Simulation summary

Calculations on the (110) surface of Ta5Mo4 (I4/mmm) (6.8 Å film) with HSE06 hybrid DFT yield a theoretical E$_{g}$ of 0.00 eV.

With HISS, we obtain for a nitrogen substitutional on sulfur (N$_{S}$) in tetragonal Rb$_{2}$TaSCl$_{5}$ (I4mm) (substitution level 1/4) a theoretical energy separation between the highest filled and lowest empty states of 2.677 eV, a total magnetic moment per cell of 1 μ_B and a largest atomic spin magnetic moment of 0.719 μ_B.

With HISS+SOC, we obtain for the trigonal HgBi$_{2}$ (10$\bar{1}$0) surface (P$\bar{3}$m1) (slab thickness = 11.7 Å) (remark: doubtful: it includes the strain energy of another functional's geometry) a specific surface energy of 0.29 J/m².

Calculations on MnFePtAl3 (I4/mmm) with DFT (PBEsol) yield an E$_{form}$ of -0.52 eV/atom.

Calculations on an antimony substitutional on phosphorus (Sb$_{P}$) in hexagonal V$_{5}$P$_{3}$ (P6$_{3}$/mcm) (substitution level 1/12) with DFT (PBEsol) yield a ΔE$_{sub}$ of 3.47 eV.

With DFT (PBEsol), we obtain for monoclinic PtCu$_{3}$ (C2/m) a DOS within ~0.4 eV of E$_{F}$ of 0.333 states/eV per atom.

With TPSS, we obtain for the corundum-type In$_{2}$S$_{3}$ (11$\bar{2}$0) surface (slab thickness = 13.1 Å) an electron affinity of 5.53 eV.

With DFT (PBEsol), we obtain for orthorhombic Au$_{9}$Cu$_{2}$Ag (Cmmm) a DOS within ~0.4 eV of E$_{F}$ of 0.272 states/eV per atom, a highest Γ-point phonon frequency of the simulation cell of 188.9 cm-1 and a formation energy referenced to the P4/mmm phases of Au$_{3}$Cu and Au$_{3}$Ag of 17.48 meV atom⁻¹.

Calculations on hexagonal Nb$_{3}$S$_{4}$ (P6$_{3}$/m) with DFT (PBEsol) yield a DOS within ~0.4 eV of E$_{F}$ of 0.409 states/eV per atom.

Calculations on a neutral silicon monovacancy (V$_{Si}$) (5-fold site) in CaBe2Ge2-type YIr$_{2}$Si$_{2}$ (simulation box of 30 atoms) with r2SCAN meta-GGA yield a DOS within ~0.4 eV of E$_{F}$ of 0.469 states/eV per atom.

Calculations on the tetragonal Ti$_{3}$Fe$_{2}$Al (101) surface (P4/mmm) (slab thickness = 8.3 Å) with PBEsol+DMFT yield a theoretical E$_{g}$ of 0.00 eV.

Calculations on tetragonal Ni$_{2}$GeO$_{4}$ (I4$_{1}$/amd) with SCAN+rVV10 yield a largest atomic spin magnetic moment of 1.668 μ_B. Experimentally, Ni2GeO4 (cubic, Fd-3m) has an ordered moment of 2.2 μB (for Ni, 4.2 K).